## hexagonal lanthanum(III) oxide in #164, zirconium–vacancy defect pair (Zr_{La}–V_{O}), charge 0, spin 1/2, on the O site with 4 La at a mean 2.39 Å, about Cs symmetry, nucleus: La with 7 O at 2.37 to 2.88 Å, 3.62 Å from the atom with the most spin, mean of 2 alike
r2SCAN on HSE06 geometries results
remark: hardly checked against measurements for such a metal; this charge is never the stable one; the orbital term is left out, and may be large; the isotropic part lacks core polarization
isotropic ¹³⁹La hyperfine coupling a: -14.3 MHz
axial ¹³⁹La hyperfine coupling b (A∥ = a + 2b): 2.46 MHz